Computed values

Q: What does r2SCAN on HSE06 geometries give for an Au substitutional on Ga (Au_Ga) in wurtzite GaN (charge -1, spin 1/2, about C3v symmetry, nucleus: N with 4 Ga at 1.96 Å, 3.2 Å from the atom with the most spin) (remark: in a test radical the isotropic part was over 25% off the all-electron value)?
A: The isotropic hyperfine parameter A_iso of ¹⁴N is 9.72 MHz and the ¹⁴N anisotropic hyperfine constant b (A∥ = a + 2b) is 0.79 MHz.

Q: What does DFT-HSE06 give for an Au substitutional on Al (Au_Al) in wurtzite AlN (charge -1, spin 1/2, about C3v symmetry, nucleus: N with 3 Al at 1.86 Å and 1 Au at 2.15 Å, 2.15 Å from the atom with the most spin)?
A: The isotropic hyperfine parameter A_iso of ¹⁴N is 21.3 MHz, the ¹⁴N anisotropic hyperfine constant b (A∥ = a + 2b) is 15.3 MHz, the CQ(¹⁴N) is 3.53 MHz, the quadrupole asymmetry parameter is 0.00, the site spin magnetisation (Voronoi-cell integration) is 0.299 electrons and the l = 0 projected spin population in the atom's PAW sphere is 0.011 electrons.